First-principles data

Within r2SCAN+rVV10, a C atom (bonded to 3 H and N; C-N 1.44 Å; one of 2 alike) of intact adsorbed Ti(NMe2)4 on clean (0001) surface of β-Si3N4 (surface concentration Γ = 0.67 nm⁻²) (remark: the surface is metastable, as it has a lower form; at best metastable, as a reacted form is lower) is found to have a distance from C to its nearest bonded H neighbour of 1.09 angstrom, a largest bond length d(C–H) of 1.10 angstrom and a vertical position with respect to the top non-H surface atom prior to adsorption of 4.7 angstrom.

The etch step (*O)3SiF + H2O(g) → (*O)2SiF(OH) + *OH (H2O breaking the Si-O back bond) on α-quartz SiO2(10-10) with 7.6 vicinal silanols per nm² (1.31 nm² cell) was studied in r2SCAN+rVV10 (remark: charges from the smooth valence density), where its overall Bader (AIM) charge on the atoms of gas-phase origin at the TS geometry equals -0.08 e and its net charge of the gas-derived atoms from Bader analysis of the adsorbed product state equals -0.10 e.

Within transition-state theory with Eckart tunneling on ωB97M-V//ωB97X-D3(BJ), the gas-phase abstraction Cu(hfac)(vtms) + OH → Cu(Si(CH2)(CH3)2(CHCH2))(hfac) + H2O (hfac: hexafluoroacetylacetonate, vtms: vinyltrimethylsilane, SiC5H12) (remark: not checked against measurements; overstated, as the saddle lies below the reactants) is found to have a base-10 logarithm of the high-pressure-limit probability of reaction per collision at 100 °C of -0.9, a base-10 logarithm of the high-pressure-limit probability of reaction per collision at 200 °C of -1.7, a base-10 logarithm of the high-pressure-limit probability of reaction per collision at 300 °C of -2.2 and a base-10 logarithm of the high-pressure-limit probability of reaction per collision at 400 °C of -2.5.

The Li-Li pair (Li_Zn–Li_Zn) in indium gallium zinc oxide (InGaZnO4) (No. 10) (Ga and Zn ordered in rows, charge -1, spin 1/2, about Cs symmetry, nucleus: O with 2 Ga at 1.86 to 2.12 Å and 2 Zn at 2.03 Å, 2.67 Å from the atom with the most spin) was studied in r2SCAN on HSE06 geometries (remark: in a test radical the isotropic part was over 25% off the all-electron value), where its Fermi contact hyperfine coupling a_iso of ¹⁷O equals -5.47 MHz and its ¹⁷O dipolar hyperfine coupling T (A∥ = a_iso + 2T) equals -9.09 MHz.

The Ge-Zr pair (Ge_Al–Zr_Al) in aluminium nitride (AlN) (q = 0) was studied in DFT (r2SCAN), where its N Bader charge (one atom, 5.7 Å from the defect center) equals -2.40 e.

a shorted capacitor of tetragonal (P4mm) BaTiO3 (001) on SrO-ended SrRuO3(001) and under Pt(001) (17 cation planes thick, ending in TiO2, cubic perovskite SrRuO3 and fcc Pt strained to fit the film, abrupt single-domain model, polarized away from the top interface, planes counted from the interface that the polarization points away from) was studied in r2SCAN+rVV10 (remark: not checked against measurements), where its mean QTAIM charge of the cations in cation plane 7 equals 2.29 e, its mean QTAIM charge of the cations in cation plane 8 equals 1.56 e, its mean QTAIM charge of the cations in cation plane 9 equals 2.29 e, its mean QTAIM charge of the cations in cation plane 10 equals 1.56 e, its mean QTAIM charge of the cations in cation plane 11 equals 2.29 e and its mean QTAIM charge of the cations in cation plane 12 equals 1.56 e.

Within rev-vdW-DF2//r2SCAN+rVV10, the reaction Zr* + 4 F* + 4 Htfac(g) → Zr(tfac)4(g) + 4 HF(g) (tfac = trifluoroacetylacetonate) at the added Zr atom (originally bonded to 6 F) on β-ZrF4(100) bearing one additional ZrF4 unit (1.54 nm² surface cell) (remark: r2SCAN+rVV10 missed its lab check on which materials etch) is found to have a ΔE_overall per atom removed of 1.47 eV.

Within DFT (r2SCAN), Pt replacing Ta (Pt_Ta) in orthorhombic SBT (No. 36) is found to have a Pt–O nearest-neighbour bond length for charge +5 of 1.87 angstrom, a magnitude of the Pt displacement from its lattice site for defect charge +5 of 0.14 angstrom, a Pt–O nearest-neighbour bond length for charge +4 of 1.88 angstrom, a magnitude of the Pt displacement from its lattice site for defect charge +4 of 0.13 angstrom, a Pt–O nearest-neighbour bond length for charge +1 of 1.86 angstrom and a magnitude of the Pt displacement from its lattice site for defect charge +1 of 0.10 angstrom.

the first transition state (TS1) for breaking the Si-N bond of the Si3N4 model cluster SiF3-NHSiF3 with HF2⁻(aq) (3 further explicit waters, etchant at 1 mol/L, associative path; at this point: Si-O forms) was studied in ωB97M-V/SMD//B3LYP-D4, where its Si–N(leaving group) Wiberg bond index equals 0.81, its intrinsic atomic orbital (IAO) charge on the Si center equals 2.09 e, its IAO charge q(N) of the leaving atom equals -1.26 e and its Wiberg bond index of the forming Si–O bond equals 0.04.

Within hybrid DFT (HSE06), a Cl interstitial (Cl_i) in indium(III) phosphide (InP) (at the energy minimum of the migration path) (remark: the same calculation in r2SCAN missed its lab check) is found to have an Ω_rel for q = -1 with E_F at the valence-band maximum of 24.3 Å³ and a relaxation volume ΔV_rel of the -1 charge state, Fermi energy at the conduction band edge of 10.1 Å³.

Within RPBE//r2SCAN+rVV10, the reaction O-H* + MgCp2 → O-Mg(C5H5)* + CpH (first ligand exchange) on hydroxylated α-Al2O3(0001), with 5.1 terminal OH and 5.1 bridging OH per nm² (1.37 nm² cell) (remark: not checked against measurements; a ligand has slipped in that state; includes a rearrangement of the surface; other bonds change too) is found to have a pre-reaction adsorption energy (negative = energetically favorable) of 0.58 eV.

Within ωB97X-D3(BJ), gaseous Pt(CO)2(thf)⁺ (doublet, cation of: dicarbonyl(tetrahydrofuran)platinum) is found to have a shortest centre–ligand Pt–C bond distance of 1.911 angstrom, a maximum centre-to-ligand Pt–C distance of 1.985 angstrom, a centre-to-ligand Pt–O distance of 2.087 angstrom, a C-Pt-C bond angle of 98 degrees, a smallest carbon–platinum–oxygen angle of 101 degrees and a max. bond angle C-Pt-O of 160 degrees.

Within HSE06 ΔSCF on r2SCAN+rVV10 geometries, a W atom (in Cl5W; bonded to 5 Cl, and to O of the surface) of reacted WCl6 (split into Cl5W (on O and Zr) and Cl (on Zr)) on bare m-ZrO2(-111) surface (surface concentration Γ = 0.75 nm⁻²) (remark: not checked against measurements; other products may be lower; less sure, as electrons probably drifted into a level that the hole pulls down; less sure for a transition metal in a compound) is found to have a W 4f7/2 core-level shift with respect to W bound to 6 Cl atoms in gaseous WCl6 of -1.71 eV.

The etch step (*Ge)SiI3 + HF(g) → *GeH + SiI3F(g) (HF breaking the last Si-Ge back bond) on H-covered Ge(111) with one adatom bound to each topmost Ge (1.25 nm² surface cell) was studied in HSE06-D3(BJ)//r2SCAN+rVV10 with a ωB97M-V cluster correction (remark: r2SCAN+rVV10 missed its lab check on barriers; a lower path may exist), where its reaction barrier measured from the adsorbed initial state equals 2.19 eV, its barrier height relative to the separated reactants equals 2.00 eV and its energy barrier for the back reaction from the adsorbed product complex equals 2.87 eV.

Within HSE06 on r2SCAN geometries, an O atom (bonded to 2 Ga and 2 Zn; 3.46 Å from the defect) at interstitial H (charge -1; as H on metal; nearest metals Ga at 1.6 Å, Ga at 2.0 Å, Ga at 2.5 Å, Ga at 3.1 Å and Zn at 3.4 Å) in amorphous Ga-Zn-O with Ga:Zn = 2:1 (remark: such values missed their lab check; a learned potential made the glass; usually not the lowest form at this charge) is found to have a ¹⁷O NMR quadrupolar coupling parameter C_Q of -3.92 MHz.

O_i in a-In-Ga-Zn-O (In:Ga:Zn = 2:1:1) (site where it relaxes to a peroxide ion at charge 0, O bonded to In (2.25, 2.34 Å) and its partner O to In (2.23, 2.29, 2.30 Å), E_F at the conduction band bottom, against ½O2) was studied in DD-PBE0 (remark: a learned potential made the glass; not checked against measurements, and a related check on crystals missed; a single hole may be bound too weakly; one site in one model; includes a lasting rearrangement of the glass), where its energy required to form the defect in charge state -1 equals 0.17 eV.

the homogeneous gas-phase protolytic reaction between Pt(CH3O)(CH3)(CO)2 and CH3OH producing Pt(CH3O)2(CO)2 and CH4 was studied in r2SCAN-D4//ωB97X-D3(BJ) (remark: the same calculation in ωB97M-V missed its lab check on activation energies), where its singlet TS enthalpy relative to isolated reactants (T = 298 K) equals 156.4 kJ/mol.

Within DD-RSH-CAM, Pb replacing Mo (Pb_Mo) in 2H-molybdenum(IV) sulfide (No. 194) (remark: spin-orbit coupling matters here, and is left out) is found to have a (−1/−2) defect level below the bottom of the conduction band of 0.42 eV.

Within PBEsol + harmonic transition-state theory on rescaled r2SCAN geometries and vibrations, P_i diffusion in titanium (Ti) (No. 194) (fastest direction, in the (001) plane, at 1 bar P2, assuming a dilute solution and no compound formation) (remark: not checked against measurements; reaching this path from the most stable site may cost more; beyond the dilute limit, so only a formal value) is found to have a log₁₀[Φ/(atoms m⁻¹ s⁻¹)] at 100 °C of 39.9, a log₁₀[Φ/(atoms m⁻¹ s⁻¹)] at 400 °C of 30.2 and a log₁₀[Φ/(atoms m⁻¹ s⁻¹)] at 800 °C of 25.8.

V_O–F complex near the a-HfO2/a-SiO2 interface (a-SiO2 side of interface 1, d = 5.5 Å) was studied in HISS (remark: one site in one model; the same calculation in HSE06 missed its lab check), where its (+1/-1) charge transition level above the VBM of amorphous HfO2 equals 4.78 eV.

Within G0W0@ωB97X-D3(BJ)//ωB97X-D3(BJ), gaseous GePhCl3 (name: trichloro(phenyl)germane) is found to have an ionization energy of occupied level 7, counted from the highest, degenerate levels grouped of 12.9 eV, an ionization energy of occupied level 8, counted from the highest, degenerate levels grouped of 13.3 eV, an ionization energy of occupied level 9, counted from the highest, degenerate levels grouped of 14.0 eV, an ionization energy of occupied level 10, counted from the highest, degenerate levels grouped of 14.5 eV, an ionization energy of occupied level 11, counted from the highest, degenerate levels grouped of 15.1 eV and an ionization energy of occupied level 12, counted from the highest, degenerate levels grouped of 15.7 eV.

B replacing Se (B_Se) in ordered ZnSe0.25S0.75 (No. 215) (chemically ordered alloy) was studied in r2SCAN with HSE06 band edges (remark: the host's gap may be too narrow), where its (+3/+1) defect level above the top of the valence band equals 1.03 eV, its (+3/+1) defect level below the bottom of the conduction band equals 2.00 eV, its (−1/−2) defect level above the top of the valence band equals 2.32 eV and its (−1/−2) defect level below the bottom of the conduction band equals 0.71 eV.

Within r2SCAN on HSE06 geometries, the Sc-H pair (Sc_Hf–H_i) in hafnium dioxide (HfO2) (No. 29) (charge -1, spin 1/2, about C1 symmetry, nucleus: O with 4 Hf at 2.11 to 2.27 Å, 2.7 Å from the atom with the most spin) (remark: this charge is never the stable one; the electron may be partly the host's own; the sign means little, as η is near 1) is found to have an e²qQ/h for ¹⁷O of -1.15 MHz.

a Ga vacancy with added 2 H near the interface of pseudomorphic Al0.25Ga0.75N on GaN(0001) (4.2 Å into the Al0.25Ga0.75N from interface 1, the Ga face, (0001), of GaN against Al0.25Ga0.75N) was studied in HISS (remark: one site in one model; not checked against measurements), where its E_b relative to 2 free H atoms (positive if bound), at fixed charge q = 0 equals 9.82 eV, its E_b relative to 2 free H atoms (positive if bound), at fixed charge q = -1 equals 9.87 eV, its E_bind (positive = bound) referenced to 2 H atoms in vacuum, E_F = (E_VBM + E_CBM)/2 of GaN equals 9.87 eV and its E_b relative to 2 isolated H atoms (E_b > 0 if bound), E_F at the conduction band minimum of GaN equals 6.63 eV.

the gas-phase protolysis SiH(N(CH3)2)3 + HBr → SiBr(N(CH3)2)3 + H2 was studied in ωB97M-V//ωB97X-D3(BJ), where its 298 K reaction enthalpy equals -103.6 kJ/mol, its reaction Gibbs energy Δ_rG at 100 °C and 1 bar equals -95.8 kJ/mol, its reaction Gibbs energy Δ_rG at 200 °C and 1 bar equals -93.8 kJ/mol, its reaction Gibbs energy Δ_rG at 300 °C and 1 bar equals -92.0 kJ/mol and its reaction Gibbs energy Δ_rG at 400 °C and 1 bar equals -90.2 kJ/mol.

the [Ti(C2H3O3)(OH)(H2O)4]²⁺ complex in water (octahedral, singlet, ligand bound by 1 alcohol O, protonated at carboxyl O; ligand, in any protonation state: glycolate) was studied in ωB97M-V/SMD//B3LYP-D4 with 12 explicit outer waters, where its net IAO charge on the outer-sphere waters equals 0.79 e.

one Cd atom on free-standing graphene with a six-atom hole (one ring) whose 6 rim atoms each carry one F (where it lands) was studied in r2SCAN+rVV10 (remark: this method missed its lab check), where its vertical distance from the sheet midplane equals 3.75 angstrom.

Within DFT (r2SCAN), an O atom (bonded to 1 In and 2 Ga; 3.63 Å from the defect) at an O vacancy (charge 0; the missing O was bonded to 1 In and 2 Ga; nearest metals Ga at 1.5 Å, In at 1.5 Å, Ga at 2.5 Å, Ga at 3.3 Å and In at 3.4 Å) in amorphous In-Ga oxide (In:Ga = 1:2) (remark: such values missed their lab check; a learned potential made the glass) is found to have a ¹⁷O NMR quadrupolar coupling parameter C_Q of 5.36 MHz and a quadrupolar asymmetry of 0.46.

Within DFT (r2SCAN), Pd substituting for Cu at the Σ5 (310)[001] symmetric tilt grain boundary in θ-CuAl2 (substituting for Cu 2.0 Å from the boundary plane, one solute atom per 0.91 nm²) (remark: not checked against measurements) is found to have a segregation energy relative to a substitutional site in bulk CuAl2 (negative = favorable segregation) of -0.02 eV.

A C atom (bonded to 3 H and N; C-N 1.45 Å; one of 6 alike) of intact adsorbed Hf(NMe2)4 on Si0.5Ge0.5(100)-(2×1):Cl with one Cl per dimer atom (surface concentration Γ = 0.82 nm⁻²) was studied in r2SCAN ΔSCF on r2SCAN+rVV10 geometries (remark: its lab check passed, but had no case like this; one random arrangement of the alloy; at best metastable, as a reacted form is lower), where its C 1s binding energy (referenced to the vacuum level of the adsorbate-free surface, calibrated to one measured line) equals 291.03 eV.

Ge- and Ce-codoped o-Hf0.5Zr0.5O2 (Pca2₁), Ge at 3.12% and Ce at 3.12% of the cation sublattice (0 GPa, Hf15Zr15GeCeO64 quasirandom supercell, single configuration, single domain, 1-axis on the long axis, 3-axis on the polarization vector as defined from cubic fluorite) was studied in DFT (LDA) (remark: not checked against measurements), where its piezoelectric tensor element e33 equals -1.71 C/m2, its piezoelectric tensor element e31 equals -1.34 C/m2, its piezoelectric tensor element e32 equals -1.57 C/m2, its piezoelectric tensor element e15 equals -0.16 C/m2 and its piezoelectric tensor element e24 equals 0.78 C/m2.

An In atom (neighbours O at 2.07, 2.13, 2.15, 2.21, 2.27 and 2.43 Å; nearest metal Ga at 2.94 Å; 4.46 Å from the defect) at an O vacancy with one H 3.4 Å away (charge 0; as H on metal; the missing O was bonded to 2 In and 1 Ga; the metals nearest to the vacant site are In at 2.0 Å, In at 2.1 Å, In at 3.4 Å, In at 3.5 Å and In at 3.7 Å) in amorphous In-Ga-O with In:Ga = 3:1 was studied in LAK on r2SCAN geometries (remark: not checked against measurements; a learned potential made the glass; the isotropic part lacks core polarization; this form is never the stable one in HSE06), where its isotropic hyperfine parameter a for In-115 equals 34.4 MHz, its ¹¹⁵In A-tensor principal value (smallest by absolute value) equals 32.8 MHz, its principal value of A(¹¹⁵In) with the second-largest magnitude equals 33.2 MHz and its principal hyperfine parameter A_ii of ¹¹⁵In (largest in magnitude) equals 37.3 MHz.